Cr3Co3B4 (Amm2, No. 38) by r²SCAN => electrons per atom (filled shells, Cr 3d) 5.1, band centre from the Fermi level (filled shells, Cr 3d) -2.62 eV, electrons per atom (filled shells, Co 3d) 7.8, band centre from the Fermi level (filled shells, Co 3d) -2.37 eV, electrons per atom (filled shells, B 2p) 2.6, band centre from the Fermi level (filled shells, B 2p) -4.65 eV
ZnScInO4 (Imma) by r²SCAN => electrons per atom (filled shells, Zn 3d) 9.9, band centre from the valence band top (filled shells, Zn 3d) -4.01 eV, electrons per atom (filled shells, Sc 3d) 1.2, band centre from the valence band top (filled shells, Sc 3d) -2.45 eV, electrons per atom (filled shells, In 5s) 0.5, band centre from the valence band top (filled shells, In 5s) -4.59 eV
LaHfCo6B4 (Pmmm, No. 47) by r²SCAN => electrons per atom (filled shells, Co 3d) 7.8, band centre from the Fermi level (filled shells, Co 3d) -2.39 eV, electrons per atom (filled shells, B 2p) 2.6, band centre from the Fermi level (filled shells, B 2p) -4.15 eV
LaSn2Se4 (Cmcm, No. 63) by r2SCAN+rVV10 => electrons per atom (filled shells, Se 4p) 4.5, band centre from the Fermi level (filled shells, Se 4p) -2.88 eV
LaIn2Sn (P4/mmm, No. 123) by r²SCAN => electrons per atom (filled shells, La 5d) 2.4, band centre from the Fermi level (filled shells, La 5d) -2.39 eV, electrons per atom (filled shells, La 4f) 0.2, band centre from the Fermi level (filled shells, La 4f) -1.15 eV, electrons per atom (filled shells, In 5s) 1.2, band centre from the Fermi level (filled shells, In 5s) -5.12 eV
LaNbRuGe2 (I-4m2, No. 119) by r²SCAN => electrons per atom (filled shells, La 5d) 2.1, band centre from the Fermi level (filled shells, La 5d) -2.87 eV, electrons per atom (filled shells, La 4f) 0.2, band centre from the Fermi level (filled shells, La 4f) -1.94 eV, electrons per atom (filled shells, Nb 4d) 4.2, band centre from the Fermi level (filled shells, Nb 4d) -2.57 eV
BaSrZn2In2 (P-3m1, No. 164) by r²SCAN => electrons per atom (filled shells, In 5p) 3.3, band centre from the Fermi level (filled shells, In 5p) -1.44 eV
MgMn2O4 (P21, No. 4) by r2SCAN+U => electrons per atom (filled shells, Mn 3d) 4.9, band centre from the valence band top (filled shells, Mn 3d) -3.76 eV, electrons per atom (filled shells, O 2p) 5.2, band centre from the valence band top (filled shells, O 2p) -3.48 eV